P42/nmc tetragonal ZrO2:(Ga,F), Ga on 6.25% of cation sites, F on 3.12% of anion sites, stress-free, one quasi-random Zr30Ga2O62F2 cell by DFT-LDA (remark: the same calculation in r2SCAN+rVV10 missed its lab check) → mean static permittivity (at fixed strain) 36.2, lowest principal static permittivity (at fixed strain) 20.0, middle principal static permittivity (at fixed strain) 41.8, highest principal static permittivity (at fixed strain) 46.9
Cl_O in amorphous In-Zn oxide (In:Zn = 1:1), mean over sites by HSE06 (relaxed in HSE06) (remark: a learned potential made the glass; not checked against measurements; some sites trap no further electrons; some of its traps are shallow in r2SCAN, and may ionise in a larger cell) → transition level below conduction band (+1/-1) -0.99 eV
noncrystalline SiO2 surface with 4.1 OH per 100 Å², etch step (*O)2SiF2 + CHF3(g) → (*O)SiF3 + *OCHF2 (CHF3 breaking the Si-O back bond; once the site has reacted with 1 HF), at the Si that starts bonded to F at 1.57, F at 1.58, O at 1.60 and O at 1.61 Å, whose 1.61 Å bond breaks, 1.45 nm² cell by r2SCAN+rVV10 (remark: one patch of a glass that a learned potential made; one site of one small amorphous model; the surface is metastable, as it has a lower form) → highest occupied level of the slab (before the step, relative to vacuum) -8.03 eV, lowest unoccupied level of the slab (before the step, relative to vacuum) -1.70 eV, change in the cell's outward dipole (with the products adsorbed, from the surface before the step) -0.11 e Å
wurtzite AlN with Mg on 16.7% of the cation sites and Ti on 16.7% of the cation sites, (0001) film at -2% biaxial strain, one quasi-random Al32Mg8Ti8N48 cell by r2SCAN+rVV10 (remark: not checked against measurements) → longitudinal sound speed along c at open circuit 9.96 km/s
cyclo[CH(SiH3)CHCHCHCH](ads) → Cp(ads) + SiH3(ads) on the Si-terminated (111) surface of C54-TiSi2 by harmonic transition-state theory on r2SCAN+rVV10//rev-vdW-DF2 (remark: the same calculation in rev-vdW-DF2 missed its lab check on barriers; the surface itself rearranges) → log10 of the backward rate constant in s⁻¹ (300 °C, per site at unit coverages) 5.6
amorphous oxide with a metal composition of In:Ga:Zn = 10:1:1, O atom (bonded to 2 In and 1 Zn; 3.83 Å from the defect) at an O vacancy (charge +2; the missing O was bonded to 3 In; nearest metals In at 1.9 Å, In at 2.2 Å, In at 2.6 Å, In at 3.5 Å and In at 3.7 Å) by r²SCAN (remark: not checked against measurements; a learned potential made the glass; the structure isn't a minimum in HSE06; includes a lasting rearrangement of the glass; without the cell's charged background, about 0.2 eV higher per unit of positive charge; with the core hole its sign may differ) → initial-state O 1s binding-energy shift (relative to its element's mean in the defect-free film) -0.61 eV, initial-state O 1s binding-energy shift (relative to the same atom without the defect) -0.48 eV
transition state of the gas-phase ligand exchange MoOCl3 + SiH3N(CH3)2 → MoO(N(CH3)2)Cl2 + SiH3Cl, doublet path by ωB97X-D3(BJ) → Mo-Cl distance (breaking bond) 2.71 Å, Mo-Cl Mayer bond order (breaking bond) 0.35, Si-N distance (breaking bond) 2.90 Å, Si-N Mayer bond order (breaking bond) 0.05, Mo-N distance (forming bond) 1.95 Å, Mo-N Mayer bond order (forming bond) 0.93
zinc(II) oxide (ZnO), interstitial Cr (Cr_i) diffusion, path: the lowest for long-range travel within one plane, charge +3 by GGA-PBEsol (remark: not checked against measurements) → migration barrier 1.03 eV, migration volume (positive if pressure raises the barrier) 8.0 Å³